First-principles data

Formula; Symmetry; Case; Functional; Calculated band gap [eV]
ordered Cd0.75Zn0.25Se; Pmm2; -; HSE06@PBE; 1.37
GeH; P-3m1; sheet, 1 layer; MS2; 1.76